Simulation summary

Within ωB97X-D3(BJ), gaseous AsO2Cl⁻ (doublet, anion of: chlorodioxoarsenic) is found to have a center-to-ligand As-O separation of 1.647 angstrom, an As–Cl distance of 2.316 angstrom, a chlorine–arsenic–oxygen angle of 106 degrees and an angle subtended at As by two O atoms of 121 degrees.
gaseous AsOBr2 (name: dibromooxoarsenic) was studied in ωB97X-D3(BJ), where its As–O distance equals 1.624 angstrom, its center-to-ligand As-Br separation equals 2.312 angstrom, its angle subtended at As by two Br atoms equals 103 degrees, its smallest ∠(Br–As–O) equals 111 degrees and its max. bond angle Br-As-O equals 112 degrees.
the intermediate in the aqueous cleavage of the As-O bond of As(OH)2-OAs(OH)2 (a cluster model of the native oxide of a III-V compound of As) by F⁻ (3 further explicit waters, etchant at 1 mol/L, associative path; at this point: adduct) was studied in B3LYP-D4/C-PCM, where its internuclear distance of the scissile As–O bond to the leaving group equals 1.902 angstrom, its As–F bond distance (new bond) equals 2.313 angstrom and its ∠(new ligand–central atom–leaving group) equals 172 degrees.
gaseous As(OEt)2⁻ (singlet, anion of: diethoxoarsenic) was studied in ωB97X-D3(BJ), where its center-to-ligand As-O separation equals 1.865 angstrom and its angle subtended at As by two O atoms equals 99 degrees.
gaseous AsO2I (name: iododioxoarsenic) was studied in ωB97X-D3(BJ), where its center-to-ligand As-O separation equals 1.600 angstrom, its As–I distance equals 2.452 angstrom, its iodine–arsenic–oxygen angle equals 114 degrees and its angle subtended at As by two O atoms equals 133 degrees.
gaseous As(OMe)⁻ (doublet, anion of: methoxoarsenic) was studied in ωB97X-D3(BJ), where its As–O distance equals 1.861 angstrom.